HfSeTe [Pm] by r2SCAN -> N(E) within ~0.4 eV of EF 0.114 states/eV per atom
CoPtIr2Ge2Si6 [Pm] by r2SCAN+rVV10 -> N(E) within ~0.4 eV of EF 0.263 states/eV per atom, enthalpy of mixing ΔH_mix from the R3m end members CoIrGeSi3 and PtIrGeSi3 8.494 meV/atom